DFT results

Sc3RhNi2SiGe2 (Amm2, #38) was studied in LDA (remark: doubtful: it includes the strain energy of another functional's geometry), where its energy of mixing from Sc3RhNi2Ge3 and Sc3RhNi2Si3 in the Amm2 structure equals -21.50 meV/atom.